Within WC, P on the O site (PO) (site 2 of 3) in Ba2WO3F4 (#9) (1 in every 12 substituted) is found to have a net spin magnetic moment per cell of 1 μB and a highest spin moment of any atom of 0.634 μB.

Within vdW-DF, Mo on the Te site (MoTe) in InSiTe3 (#162) (1 in every 18 substituted) (remark: doubtful: it includes the strain energy of another functional's geometry) is found to have a substitution energy E_sub of 3.31 eV.

Within optB86b-vdW, a BaAuSn3(100) slab (#107) (film 10.0 angstroms in thickness) is found to have an E_vac − EF of 3.84 eV.

A neutral Cu antisite on the Al site (CuAl) (site 1 of 5) in TiCuAl5 (#160) (28-atom supercell, referenced to the pure elements) was studied in LDA (remark: doubtful: it includes the strain energy of another functional's geometry), where its formation enthalpy equals 0.11 eV.

O on the C site (OC) in Ta2Mo2CN (#164) (1 in every 4 substituted) was studied in r²SCAN, where its DOS within ~0.4 eV of EF equals 0.593 states/eV per atom.

a Ti6RhNi5(100) slab (#12) (film 6.4 angstroms in thickness) was studied in r²SCAN, where its E_vac − EF equals 4.05 eV.

a wolframite-type magnesium tungsten oxide(001) slab (#13) (film 4.9 angstroms in thickness) was studied in PBEsol, where its surface energy per unit area equals 0.98 J m⁻².

Ti4Cu3 (P6/mmm) was studied in EAM (force field), where its V/N equals 15.0 Å³/atom.

Within HLE16, the (11-20) surface of KCuTe (P-6m2) (19.7 Å film) is found to have a VBM depth below vacuum of 4.70 eV.

Within v2-sregTM, a neutral Fe vacancy (VFe) in Sc2FePt (#225) (32-atom simulation cell) (remark: doubtful) is found to have a net spin magnetic moment per cell of 3.227 μB.

Within HSE06+D3(BJ), Ag on the Hf site (AgHf) in 1T-hafnium(IV) telluride (#164) (1 in every 9 substituted) is found to have a substitution energy E_sub of 3.91 eV.

Within HSE06, AgMnO2 (#12) (remark: not the ground state) is found to have a V/N of 12.7 Å³/atom.

YTiNbIr2 (I-4m2) was studied in PET-OMAD-S (machine-learned potential) (remark: without LO-TO splitting), where its maximum zone-center phonon frequency (no LO-TO splitting) equals 285 cm^-1.

Within r²SCAN, a tetragonal thallium monosulfide(100) slab (#140) (film 7.7 angstroms in thickness) is found to have a mean nearest-neighbour distance of 2.718 Å, a slab thickness d between the centres of the outermost atoms of 6.608 Å and a shortest interatomic distance of 2.519 Å.

Sc2InAl2N5 (Imm2) was studied in PBEsol, where its formation enthalpy equals -1.22 eV per atom.

a Zr4IrGa(100) slab (#97) (film 6.6 angstroms in thickness) was studied in HSE06, where its DOS within ~0.2 eV of EF equals 0.605 states/eV per atom.

Within optB86b-vdW, a CdSnCl6(11-20) slab (#148) (film 9.4 angstroms in thickness) (remark: doubtful: it includes the strain energy of another functional's geometry) is found to have a surface energy per unit area of 0.37 J m⁻².

Within PBEsol, a neutral Mg vacancy (VMg) (site 1 of 3) in Mg9LaY2 (#12) (36-atom supercell, referenced to the pure elements) is found to have a formation enthalpy of 1.42 eV.

A neutral Y vacancy in Mg3Y3AgZn2 (P31m) (27-atom cell, from the pure elements) was studied in PBEsol, where its formation enthalpy equals 2.61 eV.

IrAsTe (#198) was studied in PBEsol, where its V/N equals 19.5 Å³/atom.

A neutral Ba vacancy (VBa) (site 4 of 4) in Ba7Sb4O (#12) (36-atom simulation cell) was studied in r²SCAN, where its net spin magnetic moment per cell equals 2 μB and its highest spin moment of any atom equals 0.293 μB.

Within PBEsol, a CaCo2As2(100) slab (#129) (film 6.1 angstroms in thickness) is found to have a magnetic moment of 0.00 Bohr magnetons per atom.

Within PBEsol, a Be2SeTe(110) slab (#122) (film 5.7 angstroms in thickness) is found to have an electron affinity of 4.42 eV.

TiTa3W2N6 (#156) was studied in HSE12, where its highest spin moment of any atom equals 0.299 μB.